DFT results

the reaction CH3CO* → CH3* + CO* on Mo(111)
functional: r2SCAN+rVV10//rev-vdW-DF2
remark: the same calculation in rev-vdW-DF2 missed its lab check
activation energy from the adsorbed reactant: 0.69 eV

surface reaction CCC(C)CCHC(C)O_ads → CCC(C)CCHCO_ads + C_ads over Ru(10-11)
functional: optB88-vdW//rev-vdW-DF2
remark: the same calculation in rev-vdW-DF2 missed its lab check
activation energy from the adsorbed reactant: 0.89 eV